Computed values

We ran LDA on UPSe (P4/nmm) (+0.8% axial strain in the [001] direction) and found that its electronic density of states near the Fermi level (within about 0.2 eV) is 2.099 states/eV per atom, its near-EF spin polarization is 74.77 % and its maximum local spin moment is 1.858 Bohr magnetons. In the lab, unstrained UPSe (ZrSiS type, P4/nmm) shows an ordered moment of 1.4 μB (for U).
When Zr4IrPdP2 (Pm) is calculated with PBEsol, the mean atomic volume is 17.7 Å3/atom.